Simulation summary

When CHCCHCHCCH adsorbed on Ru(10-11) is calculated with detailed balance with unit sticking on RPBE//rev-vdW-DF2 (remark: the same calculation in rev-vdW-DF2 missed its lab check on binding energies), the log10 of the desorption rate constant in s⁻¹ at 200 °C is -32.0, the log10 of the desorption rate constant in s⁻¹ at 300 °C is -22.9 and the log10 of the desorption rate constant in s⁻¹ at 400 °C is -16.5.
We ran rev-vdW-DF2 on CH3CCH3* → CH3CCH2* + H* on the Si-terminated NiSi2(111) surface and found that its stretched C-H bond length in the TS geometry (bond breaking) is 1.50 Å, its magnitude of the TS imaginary frequency with the slab atoms held fixed is 1008 1/cm, its transition-state net Bader charge of the adsorbate is -0.90 e and its ΔE_ZPE‡ for the forward reaction is -0.17 eV.
We ran RPBE//rev-vdW-DF2 on NH2-covered W(110) (1.14 nm² cell) and found that its integral formation energy per adsorbate at 0.9 nm⁻², NH3(g)/H2(g) references is -0.85 eV, its integral formation energy per adsorbate at 3.5 nm⁻², NH3(g)/H2(g) references is -0.81 eV, its integral formation energy per adsorbate at 5.3 nm⁻², NH3(g)/H2(g) references is -0.79 eV, its integral formation energy per adsorbate at 7.0 nm⁻², NH3(g)/H2(g) references is -0.77 eV, its integral formation energy per adsorbate at 7.9 nm⁻², NH3(g)/H2(g) references is -0.65 eV and its integral formation energy per adsorbate at 8.8 nm⁻², NH3(g)/H2(g) references is -0.53 eV.
We ran PBE0-D3(BJ)//ωB97X-D3(BJ) on the gas-phase dissociative electron attachment e⁻ + i-C3F7OCH3 → (CF3)2CFOCH2⁻ (rearranged) + H (parent molecule: heptafluoroisopropyl methyl ether) (remark: not checked against measurements) and found that its thermochemical threshold at 0 K is 1.50 eV.
When the second transition state in the aqueous cleavage of the Si-N bond of Si(NH2)3-NHSi(OH)3 (a cluster model of silicon nitride) by HF (3 further explicit waters, etchant at 1 mol/L, associative path; at this point: H transfer) is calculated with B3LYP-D4/C-PCM, the internuclear distance of the scissile Si–N bond to the leaving group is 1.843 Å and the absolute value of the imaginary frequency is 425 1/cm.
We ran CCSD(T)//ωB97X-D3(BJ) on dissociative ionization of gaseous TiF(OH)2 into Ti(OH)2 + F⁺ + 2 e⁻ by electron impact (remark: not checked against measurements) and found that its thermochemical threshold at 0 K is 23.80 eV.
When one N2 molecule in a-SiN:H with 20 at.% H (Si44N62H26 model) (at one cell's lowest site, centred 2.1 Å from the nearest atom of the undisturbed glass, closest contact N to H 1.99 Å, at rest) is calculated with r2SCAN+rVV10 (remark: the glass is a bond-switching model; for the intact gas, which may also react with the glass), the Bader charge q_mol of the molecule is -0.07 e, the guest molecule bond length is 1.114 Å, the maximum displacement magnitude among the glass matrix atoms is 0.54 Å and the glass deformation energy E_def is 0.14 eV.
We ran ωB97M-V//ωB97X-D3(BJ) on gaseous ZrBr (name: zirconium monobromide) and found that its zirconium 5s content of the orbital containing the added electron in the relaxed negative ion is 82 %, its share of the attached electron's orbital in the relaxed anion not accounted for by the isolated atoms' occupied shells is 12 % and its root-mean-square orbital radius r_rms of the excess electron (relaxed anion) is 2.6 Å.
When polar orthorhombic (Pca21) Hf0.5Zr0.5O2 with La on 12.5% of the cation sites and compensating vacancies on 3.12% of the O sites ((001) film at +2% biaxial strain, one quasi-random Hf14Zr14La4O62 cell) is calculated with DFT (r2SCAN) (remark: not checked against measurements; the polar phase is strongly distorted), the calculated bandgap (counting any defect levels) is 4.2 eV.
When a vacancy–H defect pair (V_N–H_i) in sinoite (Si2N2O) (charge +1, spin 1/2, about C1 symmetry, nucleus: N with 3 Si at 1.69 to 1.74 Å, 1.69 Å from the atom with the most spin) is calculated with hybrid DFT (HSE06) (remark: this charge is never the stable one), the isotropic hyperfine parameter A_iso of ¹⁴N is 15.3 MHz, the dipolar hyperfine coupling T of ¹⁴N (A∥ = A_iso + 2T) is 4.60 MHz, the C_Q(¹⁴N) is -1.78 MHz, the electric field gradient asymmetry parameter is 0.17, the Voronoi atomic spin population ρ is 0.084 electrons and the l = 0 projected spin population in the atom's PAW sphere is 0.006 electrons.
We ran harmonic transition-state theory on optB88-vdW//rev-vdW-DF2 on the reaction Si3H8* + I* → SiH3SiH2SiH2* + HI* on Si-terminated ZrSi2(021) (axes c < a < b) (remark: the same calculation in rev-vdW-DF2 missed its lab check on barriers; a pose with a barely broken bond is lower; the barrier may be too low, as DFT didn't follow the whole path) and found that its log10 of the forward rate constant in s⁻¹ at 200 °C, per site at unit coverages is -2.9, its log10 of the forward rate constant in s⁻¹ at 300 °C, per site at unit coverages is -0.2 and its log10 of the forward rate constant in s⁻¹ at 400 °C, per site at unit coverages is 1.7.
When trimethylaluminium adsorbed on clean TiN(100) surface (1.16 nm² cell) is calculated with optB88-vdW//r2SCAN+rVV10 (remark: not checked against measurements), the non-dissociative adsorption energy (negative if bound) is -1.90 eV.